With r²SCAN+rVV10, we obtain for the etch step *Al + *NH2 + HBr(g) → *Al-Br + NH3(g) (HBr turning NH2 into NH3; once the site has reacted with 1 HBr) on (10$\bar{1}$0)-oriented AlN with one Al–OH bond per surface Al and one N–H bond per surface N (0.93 nm² cell) (remark: the surface is metastable, as it has a lower form) a new Al-Br bond length in the product of 2.46 angstrom.